SevenNet-l3i5 (machine-learned potential) gives Sn4Ge4SeSTe6 in Cm, No. 8 (remark: doubtful: it includes the strain energy of another functional's geometry) an energy of mixing ΔE_mix (reference states: Sn2Ge2STe3 and Sn2Ge2SeTe3, both in space group Pm) of -0.146 meV per atom.